DFT results

A 2D sheet of In2Sb2Se3Te3 in C2/m (thickness of 2 layers) was studied in r2SCAN+D3(BJ), where its ionization potential equals 5.4 eV.
A 2D sheet of NiRe2O8 in P-3m1 (1-layer) was studied in HISS, where its ionization potential equals 10.3 eV.
Within hybrid DFT (HSE06), the (010) surface plane of Tl2Cu2HfSe4 in C2/m (film 5.8 angstroms in thickness) is found to have an ionization potential of 4.9 eV.
The (111) surface plane of K2GeF6 in Fm-3m (film 14.2 angstroms in thickness) was studied in PBEsol+D3(BJ), where its ionization potential equals 8.1 eV.